First-principles data

Calculations on a GaRhZr(10-10) slab (P-62m, no. 189) (6.2 Å slab) with HSE yield a calculated energy gap of 0.00 eV.
Calculations on La5SnTe4 (I4/m, no. 87) with r²SCAN yield a density of states within about 0.4 eV of the Fermi energy of 0.555 states/eV per atom.
With HSE, we obtain for an ordered In0.8Ga0.2P0.2As0.8(010) slab (Cm, no. 8) (8.4 Å slab) an average nearest-neighbor distance of 2.521 angstrom, a film thickness t from the outermost nuclear positions of 7.038 angstrom and a shortest interatomic contact of 2.338 angstrom.
Calculations on AlCaGaZn2 (I-4m2, no. 119) with r2SCAN+SOC yield a density of states within about 0.2 eV of the Fermi energy of 0.323 states/eV per atom.
Calculations on an AlGe2LaTi(100) slab (I-4m2, no. 119) (10.2 Å slab) with r2SCAN+SOC yield a density of states within about 0.2 eV of the Fermi energy of 0.742 states/eV per atom.
With r²SCAN, we obtain for AlCuPt2 (Pmmm, no. 47) a density of states within about 0.4 eV of the Fermi energy of 0.236 states/eV per atom.
Calculations on an AlNi2V(110) slab (P4/mmm, no. 123) (5.6 Å slab) with LDA yield a density of states within about 0.2 eV of the Fermi energy of 0.922 states/eV per atom.
Calculations on AuBr2ClK3Rb (Pm, no. 6) with GGA-PBEsol yield an atomic volume of 35.5 Å³ per atom.
Calculations on CoMn4Ni3 (Fmm2, no. 42) with GGA-PBEsol (remark: not the ground state; doubtful) yield a formation enthalpy of -0.01 eV per atom.
Calculations on FeMn4Ni5 (P4/mmm, no. 123) with PET-OMat-S (machine-learned potential) yield a lowest optical-branch frequency at the BZ center (negative for an imaginary mode) of 74.01 1/cm.
Calculations on ordered Ta0.2Nb0.8 (I4/m, no. 87) with SevenNet-0 (machine-learned potential) yield an atomic volume of 18.3 Å³ per atom.
With HISS, we obtain for a BiNiSn6(110) slab (C2/m, no. 12) (17.1 Å slab) a calculated energy gap of 0.00 eV.
With GGA-PBEsol, we obtain for Al3Ga2NP4 (P1, no. 1) a formation enthalpy of -0.58 eV per atom.
Calculations on a (100) surface slab of AlCu8 (roughly 8 Å in thickness, a {110} face of the cubic parent, outermost copper substituted with cobalt) with GGA-PBEsol yield an average nearest-neighbor distance of 2.424 angstrom, a thickness t measured between outermost atomic centres of 6.042 angstrom and a shortest interatomic distance between a substituted site and the remainder of the film of 2.397 angstrom.
With MACE-MPA-0 (machine-learned potential), we obtain for a neutral missing N atom (next to 2 Co) in Ca2CoCuN2 (Pmmm, no. 47) (24-atom cell, μi = μi(pure element)) a defect formation energy of 3.47 eV.
With GGA-PBEsol, we obtain for the (110) surface of Y5PtAu4 (P4/mmm) (7.5 Å film) a calculated energy gap of 0.00 eV.